DFT results

Task: estimate the r²SCAN+SOC result for the (11-20) surface of MgPbF6 [R-3] (8.0 Å film).
Answer: ionization potential 9.6 eV

Q: What does WC give for the (10-10) hexagonal BaTlSb surface [P6_3mc] (film 12.6 angstroms in thickness)?
A: The ionization potential is 2.9 eV.

Q: What does TASK give for the (1 1 0) tetragonal Li4UO5 surface [I4/m] (film 14.2 angstroms in thickness)?
A: The ionization potential is 5.4 eV.

Q: What does HISS give for the (1 0 0) tetragonal CdHg4SSe4 surface [I-4m2] (film 8.6 angstroms in thickness)?
A: The ionization potential is 6.2 eV.

Q: What does DFT (r2SCAN) give for the (100) surface of Ag2GeS2Se [Cmc21] (11.8 Å film)?
A: The ionization potential is 5.7 eV.

Task: estimate the hybrid DFT (HSE06) result for the (0 1 0) face of monoclinic calcium metaniobate (CaNb2O6) [C2/m] (film 5.7 angstroms in thickness).
Answer: ionization potential 7.6 eV

Q: What does TASK give for the (0001) surface of BeO [P63/m] (4.1 Å film)?
A: The ionization potential is 7.4 eV.

Task: estimate the rev-vdW-DF2 result for a nanosheet of trigonal PbClI [P3m1] (3-layer-thick film) (remark: doubtful).
Answer: ionization potential 6.4 eV

Task: estimate the PBEsol+D3(BJ) result for the (11-20) surface of Al2BP2As [P3m1] (9.2 Å film).
Answer: ionization potential 5.0 eV

Q: What does mTASK give for a nanosheet of monoclinic ordered PtSe1.5Te0.5 [C2/m] (thickness 1 layer)?
A: The ionization potential is 5.2 eV.

Q: What does DFT (r2SCAN) give for the (1 0 0) orthorhombic Cd3S2Te surface [Imm2] (film 4.3 angstroms in thickness)?
A: The ionization potential is 6.0 eV.

Q: What does hybrid DFT (HSE06) give for a (100)-cut slab of Ba2MgF6 (about 8 Å thick, orientation given in the ordered crystal's axes, with chlorine in place of the outermost fluorine)?
A: The ionization potential is 8.1 eV.

Task: estimate the DFT (LDA) result for the (110) surface of Tl2Cu2SnSe4 [Fmm2] (8.0 Å film).
Answer: ionization potential 5.3 eV

Task: estimate the HISS result for a phosphorus substitutional on oxygen (site 1 of 3) in a sheet of SnI2O6F2 (1 in every 18 substituted) (remark: doubtful).
Answer: ionization potential 7.6 eV

Task: estimate the hybrid DFT (HSE06) result for the (10-10) trigonal Rb2NaRhCl6 surface [P-3m1] (film 6.0 angstroms in thickness).
Answer: ionization potential 6.5 eV

Q: What does DFT-PBEsol give for a nanosheet of ordered PtS0.5Se1.5 (remark: doubtful)?
A: The ionization potential is 5.9 eV.